DFT results

crystal, system, functional, remark, "log10 of the rate constant of crossing the barrier in s⁻¹ (from the adsorbed state, 100 °C)", "log10 of the rate constant of crossing the barrier in s⁻¹ (from the adsorbed state, 200 °C)", "log10 of the rate constant of crossing the barrier in s⁻¹ (from the adsorbed state, 300 °C)", "log10 of the rate constant of crossing the barrier in s⁻¹ (from the adsorbed state, 400 °C)"
low-cristobalite SiO2(101) carrying 4.9 single (Q³) SiOH groups per 100 Å², "reaction Ta-O-H* + AlMe3 → Ta-O-AlMe2* + CH4 (next cycle's ligand exchange; following O-H* + TaCl5 → O-TaCl4* + HCl and then O-TaCl4* + H2O → O-TaCl3(OH)* + HCl and then O-TaCl3(OH)* + H2O → O-TaCl2(OH)2* + HCl and then O-TaCl2(OH)2* + H2O → O-TaCl(OH)3* + HCl and then O-TaCl(OH)3* + H2O → O-Ta(OH)4* + HCl; the grafted Ta is bonded to one O and one OH of the surface), 1.63 nm² supercell", transition-state theory on rev-vdW-DF2//r2SCAN+rVV10, r2SCAN+rVV10 missed its lab check on barriers, 4.9, 6.8, 8.0, 8.9